{"formula": "rhodium (Rh)", "sg": "Fm-3m, no. 225", "case": "in tension along [221], other stresses relaxed", "xc": "r2SCAN meta-GGA", "remark": "past the first instability in r2SCAN", "stored elastic energy at 8.8% elongation [meV/atom]": 107.2, "stored elastic energy at 10% elongation [meV/atom]": 131.3, "stored elastic energy at 11.2% elongation [meV/atom]": 154.9, "stored elastic energy at 12.5% elongation [meV/atom]": 176.7}
{"formula": "molybdenum (Mo)", "sg": "Im-3m, no. 229", "case": "ordered alloy with bismuth at a site fraction x = 1/16 on the molybdenum sublattice, neutral Mo15Bi cell of symmetry Pm-3m, in tension along [100], other stresses relaxed", "xc": "r2SCAN meta-GGA", "stored elastic energy at 1% elongation [meV/atom]": 1.5, "stored elastic energy at 2.5% elongation [meV/atom]": 9.0, "stored elastic energy at 5% elongation [meV/atom]": 34.1, "stored elastic energy at 7.5% elongation [meV/atom]": 71.5, "stored elastic energy at 10% elongation [meV/atom]": 117.7, "stored elastic energy at 12.5% elongation [meV/atom]": 168.3}